Simulation summary

We ran DD-PBE0 on HSE06 geometries on the vacancy–In complex (V(O)–In(Hf)) in monoclinic HfO2 (charge state 0, total spin 1/2, O site with CN = 3 (avg. O–Hf 2.08 Å), point group ≈ C1) (remark: this charge is never the stable one) and found that its total hafnium spin population is 0.26 electrons, its total indium spin population is 0.33 electrons and its total oxygen spin population is 0.42 electrons.